HSE06 run on ScTe (scandium monotelluride) (No. 194), substitutional bismuth impurity at the scandium site, 1 out of 16 finished: electronic density of states near the Fermi level (within about 0.4 eV) = 0.496 states/eV per atom
LDA run on Ti2Mo2S7Te (No. 156), substitutional bismuth impurity at the titanium site (3-fold site), 1 out of 8 (remark: doubtful: it includes the strain energy of another functional's geometry) finished: energy of substitution = 4.31 eV
PBEsol run on MnPt8 (I4/mmm), neutral Pt vacancy (next to 1 Mn and 11 Pt), 27-atom cell, Pt-rich (remark: doubtful) finished: E_f = 1.46 eV
r2SCAN+rVV10 run on Ba2ScO4 (0 0 1) surface (No. 139), thickness t = 19.8 Å finished: electronic density of states near the Fermi level (within about 0.2 eV) = 1.170 states/eV per atom